Calculated properties

Within B2GP-PLYP-D3(BJ)//ωB97X-D3(BJ), the gas-phase dissociation Ta(NtBu)(NEtMe) → Ta(NtBu) + NEtMe (remark: not checked against measurements) is found to have a ΔE$_{diss}$(0 K) of 3.86 eV.
Within HSE, interstitial H in amorphous In-Ga-Zn-O with an In:Ga:Zn atomic ratio of 1:3:2 (remark: a learned potential made the glass; not checked against measurements) is found to have a site-to-site standard deviation of the minimum single-hop proton migration barrier to another O, q = +1 of 0.23 eV.
the gas-phase reaction Si(CH3)3(N(CH3)2) + HOSiH2OSiH2OH → Si(CH3)3(OSiH2OSiH2OH) + HN(CH3)2 (second reactant: a molecular model of a pair of neighbouring silanols; surface modeled: silica) was studied in ωB97M-V//ωB97X-D3(BJ), where its Eckart-barrier tunneling enhancement factor at the highest saddle point at 100 °C equals 1, its Eckart-barrier tunneling enhancement factor at the highest saddle point at 200 °C equals 1, its Eckart-barrier tunneling enhancement factor at the highest saddle point at 300 °C equals 1 and its Eckart-barrier tunneling enhancement factor at the highest saddle point at 400 °C equals 1.
Within ωB97M-V/SMD//B3LYP-D4, Ge-Te bond breaking by H2O in the water-solvated GeH$_2$(OH)-TeGeH$_3$ cluster model of GeTe (+3 explicit H2O, pure H2O, direct, no adduct) (remark: this method missed its lab check; the change with temperature is unreliable) is found to have a ΔG‡(80 °C, largest rise from reactants or any earlier minimum) of 77.2 kJ/mol, a log10 of the per-bond transition state theory rate in s⁻¹ at 80 °C in pure H2O of 1.4, a ΔG‡(160 °C, largest rise from reactants or any earlier minimum) of 91.3 kJ/mol and a log10 of the per-bond transition state theory rate in s⁻¹ at 160 °C in pure H2O of 1.9.
the reaction COH* → OH* + C* on Si-terminated TaSi2(10-12) was studied in RPBE//rev-vdW-DF2, where its forward barrier E$_a$,fwd, referenced to the adsorbed reactant equals 0.69 eV.
RuO4 adsorbed on a full inhibitor layer of butyl(dimethylamino)dimethylsilane (bound by SiMe2(nBu)(NMe2) + H* → SiC6H15* + C2H7N; 2.1 per nm²), less one molecule per cell, on amorphous SiO2 with 4.1 OH per nm² (1.45 nm² cell) was studied in optB88-vdW//r2SCAN+rVV10 (remark: not checked against measurements; one patch of a glass that a learned potential made; the slab has a lower form), where its energy of molecular adsorption, with negative values meaning bound equals -0.58 eV.
Within HSE06 on r2SCAN geometries, an O atom (bonded to 1 In, 1 Ga and 2 Zn; 2.61 Å from the defect) at an O vacancy holding one H (charge -1; as H on metal; the missing O was bonded to 1 In, 2 Ga and 1 Zn; nearest metals Ga at 2.0 Å, Zn at 2.0 Å, Ga at 2.2 Å, In at 2.4 Å and Zn at 3.3 Å) in amorphous InGaZnO4 (remark: such values missed their lab check; a learned potential made the glass; it may ionize in a larger cell; metals trap two of the electrons, and in HSE06 such forms are almost never as stable as charge +1) is found to have a NQCC C_Q for ¹⁷O of 3.92 MHz.
wurtzite GaN containing 8.33 at.% scandium relative to total cations ((0001) film, -3% biaxial strain, one Ga$_{44}$Sc$_4$N$_{48}$ SQS, single-domain) was studied in DFT-LDA (remark: the same calculation in r2SCAN+rVV10 missed its lab check), where its piezoelectric modulus d$_{33}$,f of a laterally clamped film along the surface normal equals 1.24 pm/V.
Within r2SCAN+rVV10, a restructured fluorinated ($\bar{1}$11)-oriented monoclinic ZrO$_2$ surface with F, after exchanging 4.5 × 10¹⁴ O atoms/cm² for 2 F apiece (lateral cell area of 1.33 nm²) (remark: a rebuilt layer, which a real surface needn't reach; from a provisional projection) is found to have a mean ICOHP of the intact back bonds to F before the modification (lifted surface Zr bonded to 2 F of the added atoms) of -3.48 eV and a mean ICOHP of the intact back bonds to F after the modification (lifted surface Zr bonded to 2 F of the added atoms) of -3.39 eV.
an N vacancy near the Si$_3$N$_4$/polar-GaN interfaces (1.2 Å into the amorphous Si3N4 from interface 1, the Ga face, (0001), of GaN against Si3N4, total charge +2, reaction: H in the N vacancy → the vacancy + H on a nearby anion) was studied in r²SCAN (remark: one path at one site in one model; a higher saddle may be missing; more than one step, with one saddle converged; the products have a lower arrangement; only H's modes are counted, with one too many at the saddle; not checked against measurements), where its forward-barrier shift from zero-point motion with hydrogen equals 0.069 eV, its ZPE(TS) − ZPE(initial state), D isotope equals 0.049 eV, its ZPVE correction to the reverse reaction barrier with H equals -0.027 eV, its zero-point correction to the reverse barrier with deuterium equals -0.019 eV, its change in reaction energy due to zero-point energy, for hydrogen equals 0.096 eV and its ZPE correction to the reaction energy (D) equals 0.068 eV.
Mn adatom on free-standing 1H-WSe$_2$ monolayer with a WSe_3 vacancy cut from the upper face, one W removed with three of its Se neighbours was studied in HSE06+rVV10 on r2SCAN+rVV10 geometries (remark: not checked against measurements; leaving the opening costs more), where its permeation barrier through the sheet from the upper side, relative to the adsorption site where the atom lands equals 0.05 eV and its permeation barrier through the sheet from the lower side, relative to the adsorption site where the atom lands equals 0.01 eV.
Within DD-PBE0 on HSE06 geometries, P on Si's site next to interstitial C in 4H-SiC [P63mc] (4H polytype, charge 0, spin 1/2, on the hexagonal site of Si, about Cs symmetry, nucleus: Si with 4 C at 1.83 to 1.89 Å, 3.62 Å from the atom with the most spin, mean of 2 alike) (remark: the isotropic part lacks core polarization) is found to have a ²⁹Si isotropic hyperfine coupling constant of -13.5 MHz and a b(²⁹Si) (A∥ = a + 2b) of -0.97 MHz.
Within r2SCAN+rVV10//rev-vdW-DF2, the reaction Mo(CH2CHCH2)Cp(CO)2* → MoCp(CO)2* + CH2CHCH2* on Mo(110) precovered with 1.7 CH2CHCH2 per nm² (simulation cell of 1.75 nm² in the surface plane) (remark: the same calculation in rev-vdW-DF2 missed its lab check on clean surfaces' barriers; an adsorbed state may be short-lived) is found to have a forward barrier E$_a$,fwd, referenced to the adsorbed reactant of 0.28 eV.
Within r²SCAN, an O atom (bonded to 4 In; to 3 In without the defect; 2.56 Å from the defect) at an O vacancy holding two H (charge 0; as two H on metals; the missing O was bonded to 3 In; nearest metals In at 2.0 Å, In at 2.1 Å, In at 2.3 Å, In at 2.8 Å and In at 3.3 Å) in amorphous In-Zn oxide (In:Zn = 5:1) (remark: not checked against measurements; a learned potential made the glass; with the core hole its sign may differ) is found to have an initial-state O 1s binding energy relative to the average for oxygen in the defect-free film of -0.14 eV and an initial-state chemical shift of the O 1s XPS binding energy from the same atom's defect-free value of -0.15 eV.
MeOH adsorbed on Si0.5Ge0.5(100)-(2×1), with one H on each dimer atom (not dissociated, surface concentration 0.82E14 cm-2) was studied in HSE06-D3//r2SCAN+rVV10 (remark: not checked against measurements; one random arrangement of the alloy), where its adsorption energy (negative if bound) equals -0.30 eV.
the gas-phase dissociative ionization e⁻ + InMeF → InF⁺ + CH3 + 2 e⁻ was studied in PBE0-D3(BJ)//ωB97X-D3(BJ) (remark: not checked against measurements), where its thermochemical threshold at 0 K equals 10.45 eV.
Within DFT-LDA, a coherent, periodic multilayer of rock-salt-type SrO and BaO with layers parallel to (001) (3:1 cation layers per repeat, no external stress) (remark: not checked against measurements) is found to have an energy relative to 0.75 rock-salt SrO + 0.25 rock-salt BaO of 62.7 meV per formula unit.
Tricarbonyl(trimethylenemethane)ruthenium adsorbed on a full inhibitor layer of ethanol (bound by EtOH + OH* → C2H5O* + H2O; 4.7 per nm²), less one molecule per cell, on amorphous Ta2O5 with 4.7 OH per nm² (1.27 nm² cell, gas at 10 Pa) was studied in transition-state theory on ωB97M-V//r2SCAN+rVV10 (remark: not checked against measurements; one patch of a glass that a learned potential made; the slab has a lower form; with estimated vibrations), where its common logarithm of the fraction of sites occupied by the intact molecule at equilibrium at 250 °C, disregarding reactions equals -7.6.
The band of the Si-H stretch of SiH bonded to Ge and two Si (one mode per cell) at the reacting site after the step SiH2Cl2(g) → SiHCl2* + H* (at two bonded surface atoms (bare Ge and bare Ge)) on otherwise H-passivated (110) surface of Si (lateral cell size 1.3 nm²) was studied in rev-vdW-DF2 (remark: the product may have lower forms), where its average length of the stretching bonds equals 1.505 Å.
The etch step (*N)3SiF + HF(g) + NH3(g) → (*N)2SiF2 + *NH + NH3(g) (HF breaking the Si-N back bond, with NH3 as the proton's relay) on a-Si$_3$N$_4$ surface model with 4.3 NH$_2$ sites and 4.3 NH sites per nm² (reacting Si: initial d(Si-F) = 1.60 Å, d(Si-N) = 1.73, 1.76, 1.78 Å, 1.73 Å bond broken, 1.16 nm² supercell) was studied in RPBE//r2SCAN+rVV10 (remark: r2SCAN+rVV10 missed its lab check on barriers; a higher saddle may lie on the way; its edge-sharing tetrahedra may be unusually reactive; one patch of a glass that a learned potential made; one site of one small amorphous model; other bonds change too; the surface is metastable, as it has a lower form), where its activation barrier relative to the adsorbed reactants equals 1.35 eV, its transition-state energy relative to the separated reactants equals 0.65 eV, its reverse activation energy from an intermediate equals 0.69 eV and its overall energy barrier (largest increase from any state to a subsequent one, including desorption) equals 1.55 eV.
Within r²SCAN, antipolar orthorhombic Hf$_{0.5}$Zr$_{0.5}$O$_2$ (Pbca) with 6.25 cat.% La, 6.25 cat.% Sc and charge-compensating oxygen vacancies (3.12% of O sites) (relaxed lattice parameters and positions (zero stress), one Hf$_{14}$Zr$_{14}$La$_2$Sc$_2$O$_{62}$ SQS, no configurational averaging) (remark: not checked against measurements; the polar phase is strongly distorted) is found to have an energy difference from the polar Pca2_1 phase, E − E(Pca2_1) of -4.1 meV per formula unit.
the H-transfer step from adsorbed SiH(CH$_3$)$_2$ to the Ir(111) surface, SiH(CH$_3$)$_2$* → Si(CH$_3$)$_2$* + H* was studied in harmonic transition-state theory on r2SCAN+rVV10//rev-vdW-DF2 (remark: the same calculation in rev-vdW-DF2 missed its lab check on barriers; no saddle was found on the path), where its log10 k$_f$(200 °C) in s⁻¹ equals 13.0, its log10 k$_f$(300 °C) in s⁻¹ equals 13.1, its log10 k$_f$(400 °C) in s⁻¹ equals 13.1 and its log10 of the backward rate constant in site⁻¹ s⁻¹ at 300 °C and unit coverages equals 1.7.
A sodium atom occupying an indium lattice site in cubic In$_2$O$_3$ (most favourable atomic arrangement for each defect charge) was studied in HSE (remark: not checked against measurements), where its formation energy relative to the unstrained crystal at -1.5% hydrostatic volume strain, defect charge 0 equals 39 meV, its formation energy relative to the unstrained crystal at +1.5% hydrostatic volume strain, defect charge 0 equals -48 meV, its strain-induced change in formation energy of the defect in charge state 0, most favourable orientation, (001) biaxial strain of -2% equals -217 meV, its strain-induced change in formation energy of the defect in charge state 0, most favourable orientation, (001) biaxial strain of +2% equals -228 meV, its ΔE$_{form}$ (-1% strain, uniaxial stress ∥ [110], q = 0, most stable orientation) equals -77 meV and its ΔE$_{form}$ (+1% strain, uniaxial stress ∥ [110], q = 0, most stable orientation) equals -35 meV.
a single Ta atom adsorbed on a free-standing 1H-MoS$_2$ monolayer containing one substitutional Re at one Mo site was studied in rev-vdW-DF2 on r2SCAN+rVV10 geometries (remark: the same calculation in r2SCAN+rVV10 missed its lab check; a lower state that displaces an atom of the sheet isn't counted), where its binding energy at the global-minimum site with respect to the free atom, positive if bound equals 6.00 eV and its most favourable site energy, adatom on the perfect sheet taken as zero equals -2.83 eV.
Within CCSD(T)//ωB97X-D3(BJ), the gas-phase dissociative electron attachment e⁻ + AlCl3(NCMe) → AlCl2(NCMe) + Cl⁻ (NCMe: acetonitrile) (remark: not checked against measurements) is found to have a thermochemical threshold at 0 K of 1.82 eV.
an isolated pair of neutral Sr and Re atoms (lowest electronic state found, head-on collision, by centre-of-mass energy) was studied in scalar-relativistic r2SCAN (remark: not checked against measurements), where its apsis of the collision at 300 eV equals 0.942 Å, its apsis of the collision at 1000 eV equals 0.699 Å and its apsis of the collision at 3000 eV equals 0.515 Å.
Within transition-state theory on r2SCAN+rVV10 (no better than guessing on published processes), the initial uptake of tricarbonyl(trimethylenemethane)ruthenium after the inhibitor acetic acid (100 Pa; a layer with a one-molecule gap in each cell wherever it stays) on uncovered Ru(0001) compared with hydroxyl-covered monoclinic ZrO$_2$($\bar{1}$11), bridging OH density 4.5 nm⁻² (partial pressure of the precursor: 10 Pa) (remark: this method missed its lab check on sticking probabilities; first steps on ideal surfaces, not a film's selectivity; this approach missed its lab check on selectivity; uptake on Ru(0001) is rough; uptake on ZrO2 may be too low) is found to have a lg of the substrate-to-substrate uptake rate ratio, Ru(0001) divided by ZrO$_2$, T = 150 °C of -5.2, a lg of the substrate-to-substrate uptake rate ratio, Ru(0001) divided by ZrO$_2$, T = 250 °C of -4.5 and a lg of the substrate-to-substrate uptake rate ratio, Ru(0001) divided by ZrO$_2$, T = 350 °C of -4.0.
Within r2SCAN ΔSCF on r2SCAN+rVV10 geometries, a Zr atom (bonded to 4 O) of gaseous tetraethoxozirconium (Zr(OEt)4) (isolated molecule) (remark: its lab check passed, but lacked some of these elements; its calibration, in a metal, may not carry over; less sure for a transition metal in a compound) is found to have a Zr 3d5/2 binding energy (referenced to the vacuum level, calibrated to one measured line) of 186.72 eV.
the Σ27 (552)[1-10] symmetric tilt grain boundary in fcc Rh was studied in r2SCAN + Landauer transport (remark: this method missed its lab check), where its specific resistance (resistance × area) equals 0.437 fΩ m², its average electron reflection coefficient equals 49.8 % and its Landauer conductance per unit cross-sectional area equals 1.140 ×10¹⁵ S/m².
Within harmonic transition-state theory on rev-vdW-DF2, Cu(CH$_3$C(O)CHC(CH$_2$)O)* → Cu* + CH$_3$C(O)CHC(CH$_2$)O* on Cu(111) (remark: this method missed its lab check on barriers) is found to have a log10 k$_f$(200 °C) in s⁻¹ of 6.5, a log10 k$_f$(300 °C) in s⁻¹ of 7.6, a log10 k$_f$(400 °C) in s⁻¹ of 8.4 and a log10 of the backward rate constant in site⁻¹ s⁻¹ at 300 °C and unit coverages of 11.1.
The initial uptake of Mo(CO)6 after the inhibitor butanoic acid (100 Pa; a full layer wherever it stays) on clean Mo(110) vs. a-Si$_3$N$_4$, σ(NH$_2$) = 4.3 nm⁻², σ(NH) = 4.3 nm⁻² (partial pressure of the precursor: 10 Pa) was studied in transition-state theory on optB88-vdW//r2SCAN+rVV10 (no better than guessing on published processes) (remark: r2SCAN+rVV10 missed its lab check on sticking probabilities; first steps on ideal surfaces, not a film's selectivity; one patch of a glass that a learned potential made; the slab has a lower form; this approach missed its lab check on selectivity; uptake on Mo(110) is rough), where its lg of the substrate-to-substrate uptake rate ratio, Mo(110) divided by Si$_3$N$_4$, T = 150 °C equals -9.4.
a (001) superlattice of perovskite SrTiO3 and CaZrO3 (1 and 1 cation planes in turn, stress-free, space group Pc) was studied in DD-PBE0 on r2SCAN+rVV10 geometries (remark: not checked against measurements), where its calculated bandgap equals 4.64 eV.